* the aqueous oxidation of the Si-H bond of Si(SiH3)2F-H (a cluster model of silicon) by H2O2 with NH3, 3 further explicit waters, etchant at 1 mol/L, its parts already together, multistep oxidation: r²SCAN-D4/SMD//B3LYP-D4 (remark: this method missed its lab check) Gibbs energy barrier at 25 °C (largest rise from the reactants or any minimum reached first) 33.2 kJ/mol, log10 of the Eyring rate per bond in s⁻¹ (25 °C, 1 mol/L of preassociated etchant) 7.0
* cubic Y2O3 (Ia-3), Ge on Y's site next to a vacancy of Y, charge -1, spin 1/2, on the Y site with 6 O at a mean 2.28 Å and the Y site with 6 O at a mean 2.28 Å, about C1 symmetry, nucleus: O with 1 Ge at 1.81 Å and 3 Y at 2.49 to 2.67 Å, 2.68 Å from the atom with the most spin: HSE06 (remark: this charge is never the stable one) principal ¹⁷O hyperfine value (smallest in size) -0.46 MHz, principal ¹⁷O hyperfine value (middle in size) -0.73 MHz, principal ¹⁷O hyperfine value (largest in size) -32.4 MHz, core-polarization part of the isotropic ¹⁷O hyperfine coupling 8.75 MHz